Simulation summary

Crystal & Space group & Theory & E$_{form}$ [eV per atom] \\
\hline
TiZr$_{2}$Zn$_{3}$ & P4/mmm & r²SCAN & -0.3 \\